First-principles data

At the PET-OMat-S (machine-learned potential) level, a NiAl3(11-20) slab (space group R-3m, rhombohedral) (7.1 Å film) shows a γ_surf of 1.2 J m⁻².
At the r²SCAN level, a neutral Ge vacancy (next to 3 Ge and 1 Si) in Ge2SiC (space group P3m1) (32-atom cell, from the pure elements) shows an E_f of -0.4 eV.
At the rigid-ion Morse (force field) level, a ZrO2(1 0 0) slab (space group C2/m, monoclinic) (6.3 Å film) (remark: doubtful) shows a γ_surf of 1.4 J m⁻². Experiment gives ZrO2 (monoclinic, P21/c) a mean surface energy of 3.4 J/m² (surface enthalpy, anhydrous surface, averaged over facets, calorimetry on nanoparticles).
According to HSE06, a GaAl4Sb5(1 0 0) slab (space group Imm2, orthorhombic) (6.5 Å film) has an ionization potential of 5.3 eV.
According to GGA-PBEsol, Al2AsP (space group P-4m2, tetragonal) has a highest zone-center phonon frequency of the computed cell of 413.6 cm^-1 and an alloy formation enthalpy from the F-43m parent compounds AlAs and AlP of 7.040 meV per atom.
According to MACE-MPA-0+D3(BJ) (machine-learned potential), Ti2N2O (space group Cmc21, orthorhombic) has an enthalpy of formation of -1.9 eV per atom.
At the GGA-PBE level, the (110) surface of YPbPS (space group P4/mmm) (11.6 Å film) shows a theoretical electronic band gap of 0.0 eV.
According to GGA-PBE, a GaAlSb2(0 1 0) slab (space group Cm, monoclinic) (11.2 Å film) has a vacuum work function of 4.3 eV.